## ordered Mg₀.₄Cd₀.₆S (space group R3̄m), (112̄0) surface, 5.6 Å thick film
HSE results
E_vac − E_VBM: 5.09 eV

## GaCl (gallium monochloride) (space group C2/m), atomically thin sheet, 3-layer
rVV10 results
E_vac − E_VBM: 4.99 eV

## TlGeF₂Br (space group P2₁/m), atomically thin sheet, layer count 1
r²SCAN+rVV10 results
E_vac − E_VBM: 5.98 eV

## BiGaPt₂Zr₂ (space group I4̄2d), (110) surface, 11.2 Å thick film
r²SCAN results
E_vac − E_VBM: 3.96 eV

## Hg₂MgSeTe₂ (space group Cm), (010) surface, 6.8 Å thick film
r²SCAN results
E_vac − E_VBM: 5.52 eV

## VSe₂H (space group R3m), atomically thin sheet, 2-layer
rVV10 results
E_vac − E_VBM: 5.61 eV

## baddeleyite titanium dioxide, (010) surface, 7.3 Å thick film
DFT-LDA results
E_vac − E_VBM: 6.01 eV
expt.: TiO2 (phase not stated): ionisation energy = 7.3 eV

## PdFeLa₂O₆ (space group R3̄), (112̄0) surface, 5.6 Å thick film
r²SCAN+rVV10 results
remark: not the ground state
E_vac − E_VBM: 5.30 eV

## Bi₃AgO₄Br₂ (space group Amm2), (110) surface, 7.8 Å thick film
r²SCAN results
E_vac − E_VBM: 5.25 eV

## Sn₃Se₃S (space group P2₁/m), atomically thin sheet, layer count 1
rVV10 results
E_vac − E_VBM: 5.12 eV

## ordered NaBr₀.₂I₀.₈ (space group I4/mmm), (110) surface, 12.7 Å thick film
HISS+SOC results
E_vac − E_VBM: 6.67 eV

## CaFeO2Cl (space group C2/m), (100) surface, 9.4 Å film
HSE results
remark: not the ground state
E_vac − E_VBM: 6.85 eV

## AlFeLa₂O₆ (space group I4/m), (100) surface, 8.1 Å thick film
r²SCAN+rVV10 results
remark: not the ground state
E_vac − E_VBM: 5.30 eV

## AuRbTe (space group P6₃/mmc), (112̄0) surface, 4.7 Å thick film
r²SCAN results
E_vac − E_VBM: 3.67 eV

## AgNaC₂ (space group P4/mmm), (110) surface, 7.9 Å thick film
HSE results
E_vac − E_VBM: 6.17 eV

## ZrSe₃ (zirconium triselenide) (space group P2₁/m), atomically thin sheet, 2-layer
DFT-LDA results
E_vac − E_VBM: 5.41 eV